{"compound": "TaW6Mo", "space_group": "P2/m, no. 10", "system": "Mo_Ta (q = 0) defect, 32-atom cell", "method": "DFT-PBE", "DOS near EF (about ±0.4 eV) [states/eV per atom]": 0.443}
{"compound": "TaNbCN", "space_group": "P3m1, no. 156", "system": "P_C defect, 11.1% P", "method": "DFT-PBEsol", "DOS near EF (about ±0.4 eV) [states/eV per atom]": 0.380}